First-principles data

spinel cadmium thioaluminate | DFT (PBE) | density: 3.513 g/cm³ | mean distance to the nearest neighbour: 2.458 Å | lattice constant a: 10.37 Å | mean distance from Al to its 6 nearest neighbours: 2.450 Å; vs lab value: density 3.65 g/cm³ (spinel, phase made at high pressure), a = 10.24 Å (spinel, high-pressure phase made at 4.5 GPa and 400 C)
Pb1 Se4 Sn3 (Pm3̄m) | r2SCAN meta-GGA | density: 6.571 g/cm³ | mean distance to the nearest neighbour: 3.028 Å | lattice constant a: 6.057 Å | mean distance from Pb to its 6 nearest neighbours: 3.028 Å | mean distance from Sn to its 6 nearest neighbours: 3.028 Å
Ag1 Pt1 (P4/mmm) | DFT (PBE) | density: 15.19 g/cm³ | mean distance to the nearest neighbour: 2.787 Å | mean distance from Ag to its 12 nearest neighbours: 2.864 Å | mean distance from Pt to its 12 nearest neighbours: 2.864 Å
Mg2CdCuZn4O8 (Pm) | DFT-LDA | density: 5.380 g/cm³ | mean distance to the nearest neighbour: 1.953 Å | lattice constant a: 5.217 Å | lattice constant b: 3.244 Å | lattice constant c: 11.20 Å | β of the conventional cell: 90.76 °
Zr8CN7 (Fm-3m) | DFT (PBE) | density: 7.109 g/cm³ | mean distance to the nearest neighbour: 2.298 Å | lattice constant a: 9.224 Å | mean distance from N to its 6 nearest neighbours: 2.309 Å | mean distance from C to its 6 nearest neighbours: 2.285 Å
Co2 Mo1 Si2 V1 (P4̄m2) | DFT (PBE) | density: 6.468 g/cm³ | mean distance to the nearest neighbour: 2.370 Å | mean distance from V to its 4 nearest neighbours: 2.362 Å | mean distance from Mo to its 4 nearest neighbours: 2.386 Å
ZnCuF4 (I4/mcm) | DFT (PBE) | density: 5.066 g/cm³ | mean distance to the nearest neighbour: 1.974 Å | lattice constant a: 5.156 Å | lattice constant c: 10.11 Å | mean distance from Zn to its 8 nearest neighbours: 2.217 Å
As1 O5 Ta1 (P4/nmm) | DFT (PBE) | density: 6.007 g/cm³ | lattice constant a: 6.827 Å | mean distance from Ta to its 5 nearest neighbours: 1.976 Å
As3 Sb1 (R3̄m) | DFT (PBE) | density: 5.667 g/cm³ | mean distance to the nearest neighbour: 2.599 Å | lattice constant a: 7.914 Å | lattice constant c: 11.23 Å | mean distance from Sb to its 3 nearest neighbours: 2.762 Å | mean distance from As to its 3 nearest neighbours: 2.617 Å
Cr3 Cu2 S8 Ti1 (R3̄m) | DFT (PBEsol) | density: 4.235 g/cm³ | mean distance to the nearest neighbour: 2.262 Å | lattice constant a: 6.981 Å | lattice constant c: 16.37 Å | mean distance from Ti to its 6 nearest neighbours: 2.406 Å | mean distance from Cr to its 6 nearest neighbours: 2.361 Å
ordered LiGaSe₁.₅S₀.₅ (Cm) | DFT (PBEsol) | density: 3.946 g/cm³ | mean distance to the nearest neighbour: 2.361 Å | lattice constant a: 13.43 Å | lattice constant b: 3.939 Å | lattice constant c: 6.814 Å | β of the conventional cell: 99.77 °
ordered Hf₀.₂₅Ti₀.₇₅O₂ (I4̄2m) | r2SCAN meta-GGA | density: 6.132 g/cm³ | mean distance to the nearest neighbour: 1.899 Å | lattice constant a: 4.847 Å | lattice constant c: 10.38 Å | mean distance from Ti to its 4 nearest neighbours: 1.895 Å
PtFeCo5Ni (Immm) | DFT (PBEsol) | density: 11.21 g/cm³ | mean distance to the nearest neighbour: 2.497 Å | lattice constant a: 4.994 Å | lattice constant b: 5.018 Å | lattice constant c: 7.144 Å | mean distance from Ni to its 12 nearest neighbours: 2.510 Å
C1 Ge6 Si3 (Cm) | DFT-LDA | density: 4.637 g/cm³ | mean distance to the nearest neighbour: 2.222 Å | lattice constant a: 19.68 Å | lattice constant b: 3.772 Å | lattice constant c: 5.331 Å | β of the conventional cell: 105.6 °
As1 B5 P7 Sc3 (Pm) | DFT (PBEsol) | density: 3.348 g/cm³ | mean distance to the nearest neighbour: 2.052 Å | lattice constant a: 5.472 Å | lattice constant b: 3.255 Å | lattice constant c: 13.55 Å | β of the conventional cell: 98.90 °
spinel zirconium(IV) nitride | DFT (PBEsol) | density: 5.836 g/cm³ | mean distance to the nearest neighbour: 2.124 Å | lattice constant a: 9.088 Å | mean distance from Zr to its 4 nearest neighbours: 2.166 Å; vs lab value: Zr3N4 (cubic (c-Zr3N4), I-43d): density 7.15 g/cm³
ordered Sn₀.₅Ge₀.₅Si₄Pb (Cm) | DFT (PBEsol) | density: 4.781 g/cm³ | mean distance to the nearest neighbour: 2.427 Å | lattice constant a: 15.10 Å | lattice constant b: 4.063 Å | lattice constant c: 9.786 Å | β of the conventional cell: 106.0 °
Ir1 Ni1 Si1 (P6̄2m) | r2SCAN meta-GGA | density: 12.70 g/cm³ | mean distance to the nearest neighbour: 2.306 Å | lattice constant a: 5.869 Å | lattice constant c: 3.669 Å | mean distance from Ir to its 11 nearest neighbours: 2.653 Å
ordered BiNbTe₁.₅Se₂.₅ (Pm) | PBE+D3(BJ) | density: 6.926 g/cm³ | mean distance to the nearest neighbour: 2.675 Å | lattice constant a: 7.186 Å | lattice constant b: 3.729 Å | lattice constant c: 12.36 Å | β of the conventional cell: 91.04 °
Be1 Zr1 (C2/m) | DFT (PBE) | density: 5.109 g/cm³ | mean distance to the nearest neighbour: 2.490 Å | lattice constant a: 9.655 Å | lattice constant b: 4.101 Å | lattice constant c: 5.384 Å | β of the conventional cell: 113.5 °
L12 CuNi₃ | DFT (PBEsol) | density: 9.409 g/cm³ | mean distance to the nearest neighbour: 2.464 Å | mean distance from Cu to its 12 nearest neighbours: 2.464 Å | mean distance from Ni to its 12 nearest neighbours: 2.464 Å
Pb1 Si3 Sn4 (Cm) | DFT (PBEsol) | density: 5.403 g/cm³ | mean distance to the nearest neighbour: 2.631 Å | lattice constant a: 14.48 Å | lattice constant b: 4.364 Å | lattice constant c: 7.565 Å | β of the conventional cell: 99.90 °
Ge3 Si3 Ti2 W1 (C2) | r2SCAN meta-GGA | density: 7.364 g/cm³ | mean distance to the nearest neighbour: 2.583 Å | lattice constant a: 4.791 Å | lattice constant b: 8.301 Å | lattice constant c: 6.598 Å | β of the conventional cell: 90.14 °
As2 B6 P1 Sb3 (P31m) | DFT (PBE) | density: 5.368 g/cm³ | mean distance to the nearest neighbour: 2.084 Å | lattice constant a: 6.110 Å | lattice constant c: 5.847 Å | mean distance from P to its 4 nearest neighbours: 2.024 Å | mean distance from As to its 4 nearest neighbours: 2.161 Å
Al3 Bi1 Ga1 Sb3 (Pmm2) | DFT (PBEsol) | density: 5.056 g/cm³ | mean distance to the nearest neighbour: 2.672 Å | lattice constant a: 4.388 Å | lattice constant b: 8.779 Å | lattice constant c: 6.181 Å | mean distance from Ga to its 4 nearest neighbours: 2.662 Å
O3 Pd4 Se1 (I4̄2m) | DFT (PBEsol) | density: 8.021 g/cm³ | mean distance to the nearest neighbour: 2.092 Å | lattice constant a: 4.468 Å | lattice constant c: 11.46 Å | mean distance from O to its 4 nearest neighbours: 2.093 Å | mean distance from Se to its 4 nearest neighbours: 2.265 Å
Ga3 N2 P1 (P1̄) | DFT (PBEsol) | density: 5.222 g/cm³ | mean distance to the nearest neighbour: 1.837 Å | lattice constant a: 5.839 Å | lattice constant b: 5.848 Å | lattice constant c: 6.064 Å | mean distance from P to its 4 nearest neighbours: 2.196 Å
ordered Sn₀.₅Si₀.₃Ge₀.₂ (R3m) | DFT (PBEsol) | density: 4.957 g/cm³ | mean distance to the nearest neighbour: 2.559 Å | lattice constant a: 4.241 Å | lattice constant c: 53.10 Å | mean distance from Ge to its 4 nearest neighbours: 2.537 Å | mean distance from Si to its 4 nearest neighbours: 2.550 Å
Ag12 Ga1 In2 Sn1 (I4/mmm) | DFT (PBEsol) | density: 10.26 g/cm³ | mean distance to the nearest neighbour: 2.880 Å | lattice constant a: 5.817 Å | lattice constant c: 16.39 Å | mean distance from Sn to its 12 nearest neighbours: 2.908 Å | mean distance from Ga to its 12 nearest neighbours: 2.878 Å
ordered Na₀.₅Li₀.₅Ta₀.₅Nb₀.₅S₃ (R3) | DFT (PBE) | density: 3.963 g/cm³ | mean distance to the nearest neighbour: 2.391 Å | lattice constant a: 6.523 Å | lattice constant c: 16.93 Å | mean distance from Li to its 6 nearest neighbours: 2.649 Å | mean distance from Na to its 6 nearest neighbours: 2.835 Å
V4SnGe3H4 (P-6m2) | DFT (PBEsol) | density: 6.978 g/cm³ | mean distance to the nearest neighbour: 2.070 Å | lattice constant a: 6.445 Å | lattice constant c: 3.601 Å | mean distance from Sn to its 12 nearest neighbours: 2.618 Å | mean distance from Ge to its 12 nearest neighbours: 2.580 Å
ordered In₀.₅Al₁.₅O₃ (R3) | DFT (PBEsol) | density: 5.111 g/cm³ | mean distance to the nearest neighbour: 1.898 Å | lattice constant a: 4.965 Å | lattice constant c: 13.32 Å | mean distance from Al to its 6 nearest neighbours: 1.936 Å